Simulation summary

Q: What does PBEsol give for I on Si's site in diamond cubic Si (Fd-3m) (charge +1) (remark: rough, as its electronic state depends on the k-points)?
A: The I-Si bond length (4 nearest Si atoms) is 2.80 Å and the I–Si stretching force constant for the 4 nearest Si neighbors is 1.1 eV/Å².